N₂OSi₂, (110) slab, about 14 Å thick by HSE06@PBE -> calculated direct band gap 5.477 eV